Calculated properties

According to BLYP+D3, ordered Na0.25Li0.75N3 (No. 12) (remark: doubtful: it includes the strain energy of another functional's geometry) has an enthalpy of mixing ΔH_mix from the C2/m end members LiN3 and NaN3 of 10.66 meV/atom.